{"formula": "Cd3AsCl3", "sg": "Pnma", "xc": "r2SCAN+rVV10", "principal EFG component Vzz at the As site [×10²¹ V/m²]": 3.16, "asymmetry parameter of the electric field gradient at As": 0.46, "magnitude of the As quadrupole coupling constant [MHz]": 23.7, "frequency of the uppermost As NQR line [MHz]": 12.3}
{"formula": "ZrFeAl", "sg": "#74", "xc": "r2SCAN", "principal EFG component Vzz at the Zr site [×10²¹ V/m²]": 1.63, "asymmetry parameter of the electric field gradient at Zr": 0.98, "magnitude of the Zr quadrupole coupling constant [MHz]": 6.95, "frequency of the uppermost Zr NQR line [MHz]": 1.84, "principal EFG component Vzz at the Fe site [×10²¹ V/m²]": -2.19, "asymmetry parameter of the electric field gradient at Fe": 0.11}